{"formula": "electron-induced loss of a singly charged hydrogen cation from gas-phase C2H3 leaving neutral CH2C and 2 free electrons", "case": "parent molecule: vinyl radical", "xc": "B2GP-PLYP-D3(BJ)//ωB97X-D3(BJ)", "remark": "not checked against measurements", "thermodynamic energy threshold E_thr at 0 K [eV]": 16.95}
{"formula": "TiN", "sg": "Fm-3m", "case": "Mn migration by the vacancy mechanism, on N's site, paired with a vacancy of N, rich limits set by the pure elements or spontaneous vacancies, ignoring other compounds", "xc": "r²SCAN", "remark": "this method missed its lab check; diffusion in real samples may be far faster", "Ti-rich activation energy for diffusion via equilibrium vacancies [eV]": 2.31, "N-rich activation energy for diffusion via equilibrium vacancies [eV]": 4.53}
{"formula": "gaseous Fe(CO)4", "xc": "PBE0-D3(BJ)", "remark": "a ground state's spin is unsure", "closest Fe-C separation between the central atom and its ligands [Å]": 1.818, "r_max(Fe–C), central atom to ligand [Å]": 1.844, "IAO atomic charge at the Fe center [e]": 0.59, "Bader charge of the central Fe atom [e]": 0.76}
{"formula": "clean Si(001)-2×1, with one Ge atom in the nearest like top site that isn't bonded to the site", "case": "reaction SiH3CH3(g) → SiH2CH3* + H* (dissociative adsorption) at the two atoms of one dimer (bare Si and bare Si), 2.36 nm² cell", "xc": "r²SCAN+rVV10", "remark": "this method missed its lab check on barriers", "activation energy from the adsorbed state [eV]": 0.36, "relative energy of the transition state (zero = separated reactants) [eV]": -0.30, "activation energy for the back reaction [eV]": 2.02, "maximum uphill energy along the reaction pathway, from any state to any later one [eV]": 0.36}
{"formula": "As in place of one Ir atom 0.6 Å below the Si-terminated IrSi(011) surface", "case": "axes b < a < c, As relaxes off the site", "xc": "rev-vdW-DF2", "As height above the topmost atoms of the clean surface [Å]": 0.84, "off-site displacement of As [Å]": 1.57, "As–Ir NN distance [Å]": 2.42, "As–Si NN distance [Å]": 2.50, "q_Bader(As) [e]": -0.01, "Δr_max (host atoms) [Å]": 0.38}
{"formula": "aqueous cleavage of the Si-O bond of Si(CH3)3-OSiH3 (a cluster model of a low-k organosilicate) by water (helped by NH4⁺)", "case": "3 extra explicit H2O, [etchant] = 1 M, direct route, no adduct", "xc": "B3LYP-D4/C-PCM", "remark": "this method missed its lab check", "rise in G at 25 °C evaluated between the same two points as the ωB97M-V barrier [kJ mol⁻¹]": 129.4}
{"formula": "monoclinic (P21/c) ZrO2 with Gd on 6.25% of the cation sites and compensating vacancies on 1.56% of the O sites", "case": "clamped to the polar phase's (001) plane at +1% biaxial strain, in its own lowest orientation, one quasi-random Zr30Gd2O63 cell", "xc": "r²SCAN+rVV10", "theoretical density [g/cm³]": 5.897, "effective polar phonon frequency ω_eff [cm-1]": 336}
{"formula": "amorphous SiO2 (OH/Si = 1/6, modeled as Si36O75H6)", "case": "one N2 molecule, most stable site in a single supercell, center 3.01 Å from the nearest unperturbed host atom, shortest guest–host distance d(N–O) = 3.02 Å, static", "xc": "r²SCAN+rVV10", "remark": "the glass is a bond-switching model", "highest harmonic eigenfrequency of the guest with the glass immobilised [cm-1]": 2500, "harmonic wavenumber ν̃ of the 2nd highest guest mode in a rigid glass matrix [cm-1]": 130, "3rd highest harmonic vibrational wavenumber of the guest in the rigid glass [cm-1]": 110, "ω_harm of the guest (4th highest mode, fixed host) [cm-1]": 80, "ω_harm of the guest (5th highest mode, fixed host) [cm-1]": 70, "ω_harm of the guest (6th highest mode, fixed host) [cm-1]": 60}
{"formula": "AlClI2* dissociation to AlClI* + I* on the IrAl(110) surface exposing both Al and Ir", "xc": "harmonic transition-state theory on RPBE//rev-vdW-DF2", "log10 kf(200 °C) in s⁻¹": 11.7, "log10 kf(300 °C) in s⁻¹": 11.8, "log10 kf(400 °C) in s⁻¹": 11.9, "log10 of the reverse reaction rate per site in s⁻¹ at unit coverages and 300 °C": 11.3, "log10 γ at 300 °C, γ = reaction probability per gas-surface collision": 0.0}
{"formula": "gas-phase ion-pair formation e⁻ + SiMe2Et → SiMeEt⁺ + CH3⁻ + e⁻", "xc": "PBE0-D3(BJ)//ωB97X-D3(BJ)", "remark": "not checked against measurements", "thermodynamic energy threshold E_thr at 0 K [eV]": 10.34}
{"formula": "the gas-phase ligand exchange SiH(CH3)3 + SiH2Cl2 → SiCl(CH3)3 + SiH3Cl", "xc": "PBE0-D3(BJ)//ωB97X-D3(BJ)", "remark": "not checked against measurements", "ΔH_rxn at 298 K [kJ mol⁻¹]": -20.7}
{"formula": "HfO2", "sg": "Pca21", "case": "interstitial H, net spin 1 μB at charge 0 and 0 μB at charge -1, in a metastable form at charge 0", "xc": "HISS", "remark": "one charge is never the lowest (negative U); such values missed their lab check", "vertical photoluminescence energy for electron capture at charge 0 [eV]": 1.23, "vertical optical ionization energy, electron to the conduction band, initial charge state -1 [eV]": 5.85, "vertical emission energy for radiative hole capture at charge state -1 [eV]": 1.12, "optical ionization energy (vertical) for hole detrapping from charge 0 [eV]": 5.74}
{"formula": "TaF5* → TaF4* + F* on the N-terminated ε-TaN(10-11) surface", "xc": "r²SCAN+rVV10//rev-vdW-DF2", "remark": "the same calculation in rev-vdW-DF2 missed its lab check; no saddle was found on the path", "energy barrier of the proposed pathway from the adsorbed reactant [eV]": 0.14, "barrier along the proposed path, relative to the gas-phase reactant [eV]": -3.78}
{"formula": "reaction Ru(acac)2(CO)2* → Ru(acac)(CO)2* + acac* on Ru(0001) precovered with 1.3 acac per nm²", "case": "1.59 nm² cell, acac: acetylacetonate", "xc": "harmonic transition-state theory on r²SCAN+rVV10//rev-vdW-DF2", "remark": "the same calculation in rev-vdW-DF2 missed its lab check on clean surfaces' barriers; the barrier may be too high, as the path starts above the reactants' lowest state; the saddle is mainly another motion than the bond's breaking; may be too fast, as any rise to the separated fragments isn't counted", "log10 kf(200 °C) in s⁻¹": 2.2, "log10 kf(300 °C) in s⁻¹": 4.2, "log10 kf(400 °C) in s⁻¹": 5.7}
{"formula": "gaseous Ni(CO)4⁺", "case": "doublet, cation of: tetracarbonylnickel", "xc": "ωB97X-D3(BJ)", "Ni(center)–C(ligand) distance [Å]": 1.985, "smallest C–Ni–C bond angle [deg]": 100, "largest carbon–nickel–carbon bond angle [deg]": 130}
{"formula": "gaseous AlMe2I", "case": "name: iododimethylaluminium", "xc": "ωB97X-D3(BJ)", "Al(center)–C(ligand) distance [Å]": 1.943, "Al-I internuclear distance [Å]": 2.470, "∠C–Al–C [deg]": 127, "C-Al-I bond angle [deg]": 117}